| Formula | Case | Theory | Remark | Calculated average energy of the spin-majority C p gap state, referenced to the valence-band maximum [eV] | Calculated bottom of the majority-spin carbon p level in the gap above the valence band edge [eV] | Calculated top of the majority-spin C p level in the gap above the valence band edge [eV] | Fractional occupation of the in-gap C p level in the majority spin channel [%] | C site projection of the spin-majority C p-derived gap state [%] |
|---|---|---|---|---|---|---|---|---|
| P6₃mc phase of AlN with 1.39% of its aluminum atoms replaced by carbon (6.7×10²⁰ cm⁻³) | periodic array of neutral dopants, at the undoped r2SCAN lattice, site symmetry m, no spin-orbit coupling | TASK on r2SCAN geometries | not checked against measurements; another form is close in energy, and other methods may prefer it | 2.99 | 2.98 | 3.00 | 100 | 52 |